Calculated properties

When a neutral As vacancy in AuAsO4 (I-4) (48-atom cell) is calculated with Hartree-Fock (remark: doubtful: the run may have ended in a false, metastable or unconverged electronic or spin state), the computed widest DOS gap near the Fermi level EF is 7.216 eV and the computed electronic gap between occupied and empty levels is 0.000 eV.

When Rh substituting for V in alpha-V2O5 (Pmmn) (1 in 8) is calculated with DFT-HSE06, the computed widest DOS gap near the Fermi level EF is 2.842 eV, the computed electronic gap between occupied and empty levels is 2.842 eV, the net magnetic moment of the simulation cell (spin only) is 2 μB and the largest atomic spin magnetic moment is 0.930 μB. When undoped V2O5 (Pmmn) is measured, the band gap is 2.23 eV.

We ran PBEsol+D3 on a Se dopant on a Te site in Rb₂ZnTe₂ (Ibam) (1 in 12) and found that its computed widest DOS gap near the Fermi level EF is 1.974 eV and its computed electronic gap between occupied and empty levels is 1.974 eV.

We ran DFT-HSE06 on an In dopant on an Al site (site 4 of 4) in Ga₄Al₄As₇Sb (Cm) (1 in 8) and found that its computed widest DOS gap near the Fermi level EF is 1.282 eV and its computed electronic gap between occupied and empty levels is 1.282 eV.

When the neutral I self-interstitial in ZrS₂I₂ (P-1) (30-atom cell) is calculated with SCAN+rVV10, the computed widest DOS gap near the Fermi level EF is 0.499 eV and the computed electronic gap between occupied and empty levels is 0.000 eV.

We ran DFT-HSE06 on a Fe dopant on a Si site in CaZnSi₂O₆ clinopyroxene (1 in 8) (remark: doubtful) and found that its computed widest DOS gap near the Fermi level EF is 2.249 eV.

When a Nb dopant on a Ta site (site 2 of 2) in SrTa₄O₁₁ (P6₃22) (1 in 8) is calculated with r2SCAN0, the computed widest DOS gap near the Fermi level EF is 5.956 eV and the computed electronic gap between occupied and empty levels is 5.956 eV.

We ran DFT-HSE06 on a neutral Ge-on-Si antisite (site 3 of 5) in Sn3Ge4Si5 (Pm) (24-atom cell) and found that its computed widest DOS gap near the Fermi level EF is 0.415 eV and its computed electronic gap between occupied and empty levels is 0.415 eV.

We ran DFT-HSE06 on GaAl₄P₂As₃ (R3m) and found that its computed widest DOS gap near the Fermi level EF is 1.927 eV and its computed electronic gap between occupied and empty levels is 1.927 eV.

When an In dopant on a Cd site in Cs₃CdCl₅ (I4/mcm) (1 in 4) is calculated with DFT-r2SCAN, the computed widest DOS gap near the Fermi level EF is 2.217 eV and the computed electronic gap between occupied and empty levels is 0.671 eV.

When Bi substituting for Cd in Cu2CdGeS2Te2 (C2) (1 in 4) is calculated with DFT-HSE06, the computed widest DOS gap near the Fermi level EF is 0.642 eV and the computed electronic gap between occupied and empty levels is 0.000 eV.

When a neutral Li interstitial in SrHfO3 (R-3) (30-atom cell) is calculated with DD-RSH-CAM (remark: doubtful: the moment doesn't fit the electron count, so bands are partly filled on this k-mesh), the computed widest DOS gap near the Fermi level EF is 5.361 eV, the computed electronic gap between occupied and empty levels is 0.000 eV, the net magnetic moment of the simulation cell (spin only) is 0.778 μB and the largest atomic spin magnetic moment is 0.029 μB. When undoped SrHfO3 (cubic perovskite, Pm-3m) is measured, the band gap is 6.1 eV.

When a neutral F interstitial in FrAsH (C2/m) (36-atom cell) is calculated with rSCAN, the computed widest DOS gap near the Fermi level EF is 0.694 eV and the computed electronic gap between occupied and empty levels is 0.000 eV.

We ran HISS on Zn2Si3O8 (C2/m) and found that its computed widest DOS gap near the Fermi level EF is 6.042 eV and its computed electronic gap between occupied and empty levels is 6.042 eV.

We ran DFT-HSE06 on a Zn dopant on a Hg site (site 1 of 4) in MgCd₃Hg₄Te₈ (Pm) (1 in 8) and found that its computed widest DOS gap near the Fermi level EF is 0.953 eV and its computed electronic gap between occupied and empty levels is 0.953 eV.

We ran DFT-r2SCAN on AgNCO (P2₁/m) and found that its computed widest DOS gap near the Fermi level EF is 3.358 eV and its computed electronic gap between occupied and empty levels is 3.358 eV.